Computed values

At the rev-vdW-DF2 level, the band of the symmetric N-C stretch of CH3 bonded to N (one mode per cell) at the reacting site after the step O-Hf(C5H5)(NMe2)2* → O-HfH(C5H5)(NMe2)* + MeN=CH2 (earlier: HfCp(NMe2)3 binds at O-H and loses NMe2 as HNMe2) on α-cristobalite SiO$_{2}$(101) surface with 4.9 single silanol groups per nm² (1.6 nm² cell) (remark: the product may have lower forms) shows a mean length of the stretching bonds of 1.460 Å.